compound, space group, case, method, remark, result
Y₃Sc₂Al₂N₇, No. 12, "point defect O_N (next to 3 Al and 3 Y), 1 in every 21 substituted", PBEsol, -, calculated electronic gap between occupied and empty levels 0.000 eV
Cr3Si-type V₃Au, -, "point defect Pt_Au, 1 in every 8 substituted", r2SCAN, "doubtful: the cells may be in different spin or electronic states, so their differences needn't come from the stated change", N(E) within ~0.4 eV of E_F 1.049 states/eV per atom; net μ_spin per cell 14.08 Bohr magnetons